Computed values

Formula  System  Method  Remark  Result
free pair of neutral cesium and tungsten atoms  most stable electronic state found, E = 0 for the dissociated atoms  scalar-relativistic r²SCAN  not checked against measurements  E_int at R = 0.9 Å 502.0 eV; E_int at R = 1 Å 322.0 eV; E_int at R = 1.1 Å 210.0 eV
gas-phase dissociative electron attachment e⁻ + AlH2(NHtBu) → AlH2⁻ + NHtBu  -  CCSD(T)//ωB97X-D3(BJ)  not checked against measurements  0 K thermochemical limit for the reaction 3.30 eV